Calculated properties

When a neutral vacant Br site (site 2 of 2) in AgMnBr3 in C2/m (30-atom cell) is calculated with PBEsol, the total spin moment per cell is 29 μB and the largest atomic spin magnetic moment is 4.446 μB.
When a C substitutional on P in HfRh6SiP3 in P-6 (11.1% C) is calculated with HSE06, the N(E) within ~0.4 eV of EF is 0.304 states/eV per atom.
When Hf4TaSe10 in C2/m is calculated with r2SCAN-L, the N(E) within ~0.4 eV of EF is 0.276 states/eV per atom.
When an Al substitutional on Ga in Mg2AgGaTe4 in I-42m (1 in 4) is calculated with SG4, the substitutional energy is -0.27 eV.
When the (001) facet of CaZnO2 in Pnma (16.0 Å film) is calculated with MACE-MPA-0 (machine-learned potential), the surface energy σ is 1.01 J/m².
We ran r2SCAN+rVV10 on the (100) surface of WVO4 in Pmn21 (5.6 Å film) and found that its ionization potential is 4.45 eV.
We ran HSE06 on K2TeIBr3 in Fmm2 and found that its heat of formation is -1.20 eV/atom.
When the (100) facet of YTi2Co2 in I4/mmm (16.4 Å film) is calculated with HISS, the E_vac − EF is 3.53 eV.
We ran r2SCAN+D3(BJ)-ATM on a Te substitutional on Br in RbCaBrI2 in P21/m (1 in 6) and found that its total spin moment per cell is 1 μB.
When the (11-20) facet of FeCN2 (iron carbodiimide) in P63/mmc (6.1 Å film) is calculated with PBEsol (remark: not the ground state), the average distance from each atom to its closest neighbor is 1.399 Å, the slab thickness between the outermost nuclei is 4.410 Å and the shortest interatomic contact is 1.224 Å.
When the (101) facet of Sc3RhCo2 in P4/mmm (8.9 Å film) is calculated with PBEsol, the net magnetic moment μ is 0.12 μB/atom.
We ran r2SCAN+D3(BJ) on a neutral vacant S site (site 4 of 4) in W2MoVS8 in Imm2 (24-atom cell) and found that its mean outward displacement of first-shell atoms from the defect site is 0.035 Å and its maximum host-atom displacement Δr_max is 0.133 Å.
When a Ni substitutional on Pt in VPt2Pd6 in Fmmm (1 in 6) is calculated with r2SCAN (remark: doubtful), the substitutional energy is 0.29 eV.
We ran r2SCAN on the (10-11) facet of Co4Cu in R-3m (6.4 Å film) and found that its E_vac − EF is 4.45 eV.
When the (010) facet of In4NP2As in Cm (4.0 Å film) is calculated with HSE06 (remark: doubtful: it includes the strain energy of another functional's geometry), the surface energy σ is 0.44 J/m².
When the (110) facet of Zr2TaRh in P4/mmm (9.3 Å film) is calculated with r2SCAN+rVV10, the N(E) within ~0.2 eV of EF is 0.872 states/eV per atom.